Simulation summary

## Ba2IrNiO6 (Fm-3m)
HSE results
calculated band gap: 1.7 eV

## HfSn$_3$S$_8$ (P$\bar{3}$m1)
HSE06+D3(BJ) results
calculated band gap: 1.6 eV

## bismuth selenobromide (P2$_1$/m), +3.38% [010]/[100] shear strain
B3LYP results
calculated band gap: 2.3 eV
measured: unstrained BiSeBr (Pnma): optical gap = 1.5 eV (light polarised E parallel to c)

## CaBi2S4 (Cmcm)
HSE results
calculated band gap: 1.7 eV